Calculated properties

the aqueous conversion of [Ge(C2O4)(H2O)] (distorted trigonal pyramidal, singlet, ligand bound by 2 carboxyl O) to [Ge(C2O4)(H2O)2] (seesaw, singlet, ligand bound by 2 carboxyl O) (balanced by liquid water; ligand, in any protonation state: oxalate) was studied in r²SCAN-D4/SMD//B3LYP-D4 with no outer waters (remark: not checked against measurements), where its ΔG° at 25 °C equals 4.8 kJ/mol.
Within r²SCAN-D4/SMD//B3LYP-D4 with no outer waters, the aqueous conversion of [Hf(C4H4O5)(H2O)5]²⁺ (dodecahedral, singlet, ligand bound by 1 alcohol O and 2 carboxyl O, protonated at carboxyl O) to [Hf(C4H4O5)(H2O)6]²⁺ (dodecahedral, singlet, ligand bound by 1 alcohol O and 1 carboxyl O, protonated at carboxyl O) (balanced by liquid water; ligand, in any protonation state: L-malate) (remark: not checked against measurements) is found to have a ΔG° at 25 °C of 1.7 kJ/mol.
Within LC-ωPBE-D3(BJ)/SMD//B3LYP-D4 with no outer waters, the aqueous conversion of [Al(C10H13N2O8)(H2O)] (octahedral, singlet, ligand bound by 2 amine N and 3 carboxyl O, protonated at carboxyl O) to [Al(C10H13N2O8)] (octahedral, singlet, ligand bound by 2 amine N and 4 carboxyl O, protonated at carboxyl O) (balanced by liquid water; ligand, in any protonation state: ethylenediaminetetraacetate) (remark: not checked against measurements) is found to have a ΔG° at 25 °C of -2.3 kJ/mol.
Within PBE0-D3(BJ)/SMD//B3LYP-D4 with no outer waters, the aqueous conversion of [MoOF(OH)3(H2O)]⁻ (distorted octahedral, doublet) to [MoOF(OH)3]⁻ (square pyramidal, doublet) (water in the balanced reaction taken as liquid) (remark: not checked against measurements) is found to have a ΔG° at 25 °C of -21.0 kJ/mol.
Within ωB97M-V/SMD//B3LYP-D4 with no outer waters, the aqueous conversion of [Zr(C7H5O3)(OH)3(H2O)2] (distorted octahedral, singlet, ligand bound by 1 carboxyl O, protonated at phenolic O) to [Zr(C7H5O3)(OH)3(H2O)] (octahedral, singlet, ligand bound by 1 carboxyl O and 1 phenolic O, protonated at carboxyl O) (balanced by liquid water; ligand, in any protonation state: salicylate) (remark: not checked against measurements) is found to have a ΔG° at 25 °C of 6.3 kJ/mol.
Within ωB97M-V/SMD//B3LYP-D4 with no outer waters, the aqueous conversion of [Ba(C2O4)(H2O)8] (tricapped trigonal prismatic, singlet, ligand bound by 1 carboxyl O) to [Ba(C2O4)(H2O)7] (dodecahedral, singlet, ligand bound by 1 carboxyl O) (balanced by liquid water; ligand, in any protonation state: oxalate) (remark: not checked against measurements) is found to have a ΔG° at 25 °C of -10.0 kJ/mol.
Within PBE0-D3(BJ)/SMD//B3LYP-D4 with no outer waters, the aqueous conversion of [Au(C2HO4)(H2O)3]²⁺ (square planar, singlet, ligand bound by 1 carboxyl O, protonated at carboxyl O) to [Au(C2H2O4)(OH)(H2O)2]²⁺ (square planar, singlet, ligand bound by 1 carboxyl O, protonated at carboxyl O ×2) (balanced by liquid water; ligand, in any protonation state: oxalate) (remark: not checked against measurements) is found to have a ΔG° at 25 °C of 6.7 kJ/mol.
Within r²SCAN-D4/SMD//B3LYP-D4 with no outer waters, the aqueous conversion of [WOCl(OH)4]²⁻ (octahedral, doublet) to [WO2Cl(OH)2]²⁻ (trigonal bipyramidal, doublet) (water in the balanced reaction taken as liquid) (remark: not checked against measurements) is found to have a ΔG° at 25 °C of 12.2 kJ/mol.